Calculated properties

a-SiO₂ with a surface OH coverage of 4.1 per nm², reaction Ru(PhEt)(Et-chd) → Ru(PhEt)* + Et-chd (Ru(PhEt)(Et-chd) = (1-ethyl-1,4-cyclohexadiene)(ethylbenzene)ruthenium) at a full inhibitor layer of acetic acid (bound by AcOH + OH* → C2H3O2* + H2O; 3.4 per nm²), 1.45 nm² cell, gas at 10 Pa by transition-state theory on HSE06-D3(BJ)//r2SCAN+rVV10 (remark: not checked against measurements; from a constrained structure, not a true saddle; one patch of a glass that a learned potential made; the constraint may raise the top; the slab has a lower form; the true top may be higher; with estimated vibrations) => log10 of the first-order rate constant for reaction of the adsorbed species, in s⁻¹, at 250 °C -16.0